Computed values

r2SCAN meta-GGA gives GaCu2LaP in I4mm a lightness in the CIE L*a*b* color space of 74, an a* of 1, a b* coordinate in CIELAB colour space of -4 and a chroma C* of 4.

r2SCAN meta-GGA predicts that CrRh5As in P4/mmm has a total magnetic moment per atom of 0.00 μ_B/atom.

r2SCAN meta-GGA gives Al3Au5La2 in Ibam a La 5d projected DOS at the Fermi level (states/eV per La atom) of 1.03, a La 4f projected DOS at the Fermi level (states/eV per La atom) of 0.095, an Au 5d projected DOS at the Fermi level (states/eV per Au atom) of 0.098 and an Al 3p projected DOS at the Fermi level (states/eV per Al atom) of 0.60.

r2SCAN meta-GGA gives Pr4O8PCl in Pmn21 a n(Pr 5d) per atom summed over filled states of 1.2, a VBM-referenced center of mass of the occupied Pr 5d partial DOS of -1.89 eV, a n(P 3p) per atom summed over filled states of 1.1, a VBM-referenced center of mass of the occupied P 3p partial DOS of -5.18 eV, a n(O 2p) per atom summed over filled states of 4.9 and a VBM-referenced center of mass of the occupied O 2p partial DOS of -1.81 eV.

r2SCAN+U predicts that Sn2Cr7Ga2Zn2Ba2O22 in P-3m1 (remark: metallic, and in good metals electrons carry most of the heat) has a K/μ of 2.03, a longitudinal acoustic velocity of 6.54 km/s, a S-wave velocity V_S of 3.57 km/s, an average elastic wave velocity v_m of 3.98 km/s, a Debye temperature of 525 K and a minimum lattice thermal conductivity κ_min of 1.5 W/m-K.

r2SCAN meta-GGA predicts that IrRu3Y2 in R-3m has a N(E_F) of 0.77 per eV per atom.

r2SCAN meta-GGA gives NbCuO3 in C2/m an effective mass of holes at 31° to the ab-plane normal of 10 mₑ, an effective mass of holes in the b direction of 20 mₑ and a valence-band hole effective mass at an angle of 31° to a of 23 mₑ.

r2SCAN meta-GGA predicts that In3Ca2Si2 in C2/m has a stiffness coefficient c11 of 96.0 GPa, a stiffness coefficient c12 of 33.2 GPa, a stiffness coefficient c13 of 25.5 GPa, a stiffness coefficient c22 of 94.7 GPa, a stiffness coefficient c23 of 28.6 GPa and a stiffness coefficient c33 of 82.8 GPa.

r2SCAN meta-GGA gives V8Ti3Zr in Cm a plasma frequency ω_p of 1.27 eV, a root-mean-square Fermi velocity of 0.78 ×10⁵ m/s, a resistivity–mean free path product (ρλ) of 25.9 ×10⁻¹⁶ Ω m², a smallest principal plasma frequency of 1.06 eV, a plasma frequency along the direction where it is highest of 1.60 eV and a figure of merit ρλ along the optimal transport axis of 17.7 ×10⁻¹⁶ Ω m².

HSE06 hybrid DFT predicts that CaMn3P4O14 in P21/c has a computed min. direct gap of 5.42 eV.

r2SCAN meta-GGA gives ZrNiS2 in Pnma a real part of the relative permittivity at 633 nm of 4.8 and an imaginary part of the relative permittivity at 633 nm of 13.

r2SCAN+U predicts that VNbEu2O6 in P21/c has an electron effective mass at 12° from the a axis of 9.5 mₑ, a m_e* at 12° from the ab-plane normal of 11 mₑ and a b-axis electron effective mass of 14 mₑ.

r2SCAN+U+rVV10 gives VNiBr6 in P-31m a N_V (300 K) of 8.3e+19 per cm³, a separation of the two highest valence bands in the VBM spin channel of 0.00 eV and a depth of the opposite-spin valence-band top below the VBM of 0.03 eV.

r2SCAN meta-GGA predicts that Cu4Zr3Ge2 in P-62m (remark: metallic, and in good metals electrons carry most of the heat) has an electronic part of the thermal conductivity at room temperature derived from the electrical resistivity via the W–F law of 9.5 W/m-K, a K/μ of 1.84, a longitudinal acoustic velocity of 5.65 km/s, a S-wave velocity V_S of 3.17 km/s, an average elastic wave velocity v_m of 3.53 km/s, a Debye temperature of 418 K and a minimum lattice thermal conductivity κ_min of 1.1 W/m-K.

r2SCAN meta-GGA predicts that YAu4Zn3 in R-3m has an E_form of -0.46 eV atom⁻¹.

r2SCAN meta-GGA predicts that GaRhRuCr in F-43m has a Cr 3d projected DOS at the Fermi level (states/eV per Cr atom) of 0.042, a Ru 4d projected DOS at the Fermi level (states/eV per Ru atom) of 0.026, a Rh 4d projected DOS at the Fermi level (states/eV per Rh atom) of 0.024, a Ga 4s projected DOS at the Fermi level (states/eV per Ga atom) of 0.00 and a Ga 4p projected DOS at the Fermi level (states/eV per Ga atom) of 0.002.

r2SCAN meta-GGA gives Cu5Al in Cmmm a shear modulus G of 53.3 GPa, an E of 143 GPa, a Poisson ratio (ν) of 0.35, a mass per unit volume of 8.04 g/cm^3, a bulk modulus B of 155 GPa and a universal anisotropic index of 3.3.

r2SCAN meta-GGA predicts that Bi6CrO12 in R-3 has an E_form of -1.31 eV atom⁻¹.

r2SCAN+rVV10 gives C12H11CdN5O6 in P-1 an E_hull of 439 meV atom⁻¹, an energy of cohesion of 4.75 eV atom⁻¹ and a mass per unit volume of 2.01 g/cm^3.

r2SCAN meta-GGA gives Na3Bi2MnS6 in C2/m a site-resolved magnetic moment (Mn) of 3.78 Bohr magnetons.

r2SCAN meta-GGA predicts that PuRhBaO6 in P-31c has a density of states effective mass for electrons of 12 mₑ, a conduction band effective density of states N_c at room temperature of 1e+21 per cm³, a gap to the next-higher conduction band in the same spin channel of 0.03 eV, an effective mass (holes) of 3.4 mₑ, a hole density-of-states effective mass of 5.7 mₑ and a N_V (300 K) of 3.4e+20 per cm³.

r2SCAN+U+rVV10 predicts that MnTl3Cl5 in I4/mcm has a density of states effective mass for electrons of 1.7 mₑ, a conduction band effective density of states N_c at room temperature of 5.5e+19 per cm³, a gap to the next-higher conduction band in the same spin channel of 0.43 eV, an effective mass (holes) of 1.1 mₑ, a hole density-of-states effective mass of 3.4 mₑ and a N_V (300 K) of 1.6e+20 per cm³.

r2SCAN meta-GGA gives CsCF5 in Amm2 an energy spacing of the two uppermost valence bands of 0.32 eV.

r2SCAN+rVV10 shifted to the HSE06 gap predicts that US4Cl in P-1 has a n(0) of 2.66, an ion-clamped dielectric constant of 7.10, an optical constant n at 589 nm of 2.69, a birefringence Δn at long wavelengths of 0.493, a refractive-index anisotropy at 589 nm of 0.703 and a direct absorption onset at α = 1 μm⁻¹ of 1.78 eV.

r2SCAN+rVV10 predicts that Ca2Ge2Bi in P4/mbm has an optical reflectivity R at 450 nm of 52 %, an optical reflectivity R at 550 nm of 56 %, an optical reflectivity R at 633 nm of 50 % and an optical reflectivity R at 650 nm of 50 %.

r2SCAN meta-GGA gives Ir2Ge5 in C2/c an optical reflectivity R at 450 nm of 47 %, an optical reflectivity R at 550 nm of 44 %, an optical reflectivity R at 633 nm of 46 % and an optical reflectivity R at 650 nm of 46 %.

r2SCAN meta-GGA gives α-SrSi2 an optical reflectivity R at 450 nm of 51 %, an optical reflectivity R at 550 nm of 50 %, an optical reflectivity R at 633 nm of 52 % and an optical reflectivity R at 650 nm of 51 %.

r2SCAN+SOC predicts that C8H7IO2Ru in P-1 has a valence-band spin splitting Δ_v of 0.00 meV, a valence-band spin-splitting strength α_v of 0.00 eV Å, a CB spin splitting of 0.00 meV and a spin-splitting coefficient α_CB of 0.00 eV Å.

r2SCAN meta-GGA gives CdRh2Th in P4/mmm an interband contribution to ε_2 at 3 eV of 16 and an interband contribution to ε_2 at 5 eV of 12.

r2SCAN+rVV10 predicts that ErPrK2S4 in P2/m has a m_e* of 0.58 mₑ.

r2SCAN+rVV10 predicts that La3GeSe2 in Immm has a Bader partial charge averaged over La sites of 1.58 e, a Bader partial charge averaged over Ge sites of -1.89 e and a Bader partial charge averaged over Se sites of -1.43 e.

r2SCAN meta-GGA predicts that Zn6Pt4Ba in P-6m2 has an interband contribution to ε_2 at 3 eV of 10 and an interband contribution to ε_2 at 5 eV of 4.5.